Computed values

Within DD-RSH-CAM, orthorhombic beryllium zinc iodide (BeZnI4) (space group I222) is found to have a calculated widest gap near the Fermi level of 5.668 eV and a calculated gap between filled and empty levels of 5.668 eV.

Mercury on the silver site (Hg_{Ag}) in orthorhombic AgCNS (space group Pnnm) (1/8 substitution) was studied in MS1 (remark: doubtful: it includes the strain energy of another functional's geometry), where its substitution energy equals 1.09 eV.

Within DFT-PBEsol, the (110) face of cubic rhodium gallium antimonide (RhGaSb) (space group F-43m) (film thickness 10.8 Å) is found to have a work function of 4.67 eV.

Within TASK, a neutral indium vacancy defect (v_{In}) in orthorhombic ordered BaIn0.5Ga1.5 (space group Fmmm) (24 atoms per supercell) is found to have a density of states within about 0.4 eV of the Fermi level of 0.435 states/eV per atom.

Within DFT (LDA), Ge5Si9C2 (space group Pmm2) is found to have a density of states within about 0.4 eV of the Fermi level of 0.057 states/eV per atom.

Within DFT-r2SCAN, the rhombohedral Ba-Rh-In compound BaRh2In(10-10) surface (space group R-3m) (film thickness 5.3 Å) is found to have a work function of 2.59 eV.

Pd substituting for Si in stannite Cu2HgSiTe4 (space group I-42m) (1 in 4) was studied in PET-MAD-S 1.6+D3(BJ) (machine-learned potential), where its substitution energy equals 0.53 eV.

Cr (space group Pm-3n) was studied in SCAN, where its density of states within about 0.4 eV of the Fermi level equals 0.667 states/eV per atom.

A neutral ruthenium vacancy defect (v_{Ru}) in tetragonal Ru-Pt-Ni-Al compound Ru2Pt2NiAl5 (space group P4/mmm) (40 atoms per supercell) was studied in DFT-r2SCAN, where its density of states within about 0.4 eV of the Fermi level equals 0.332 states/eV per atom.

Rhodium on the nickel site (Rh_{Ni}) in 2H-barium nickelate (1/6 substitution) was studied in OFR2 (remark: doubtful: it includes the strain energy of another functional's geometry), where its substitution energy equals 0.67 eV.

Within DFT-r2SCAN, the tetragonal La-Y-In compound LaY2In(100) surface (space group I-4m2) (film thickness 9.5 Å) is found to have a density of states within about 0.2 eV of the Fermi level of 1.331 states/eV per atom.

Lu substituting for Ac in AcHO2 (space group P21) (1 in 8) was studied in HISS, where its calculated widest gap near the Fermi level equals 5.675 eV and its calculated gap between filled and empty levels equals 5.675 eV.

Hafnium on the yttrium site (Hf_{Y}) in trigonal Y-Ir-Bi compound YIrBi (space group P31m) (1/9 substitution) was studied in DFT-HSE06, where its density of states within about 0.4 eV of the Fermi level equals 0.317 states/eV per atom.

The (110) surface of WN (space group Pm-3m) (9.6 Å film) was studied in rMS-RPBEl, where its density of states within about 0.2 eV of the Fermi level equals 0.412 states/eV per atom.

Within DFT (LDA), the (100) face of tetragonal thallium indium bromide (Tl4InBr5) (space group I4/m) (film thickness 15.5 Å) is found to have a calculated band gap of 1.92 eV.

Within DFT-HSE06, monoclinic AlGa3Se4TeS (space group Pm) is found to have a density of 4.150 g/cm³, a mean distance to the nearest neighbour of 2.379 Å, a lattice constant a of 7.145 Å, a lattice constant b of 7.170 Å, a lattice constant c of 11.12 Å and a β of the conventional cell of 90.26 °.